First-principles data

| crystal | space group | system | method | remark | formation enthalpy [eV] |
|---|---|---|---|---|---|
| cubic CsCdCl3 | Pm-3m | neutral Cs interstitial, 40-atom cell, from the pure elements | DFT (LDA) | doubtful: it includes the strain energy of another functional's geometry | -0.89 |
| Al$_{2}$AsBi | I$\bar{4}$2d | As$_\text{i}$ (q = 0), 32-atom simulation cell, with respect to the elemental phases | DFT-PBEsol | - | 2.16 |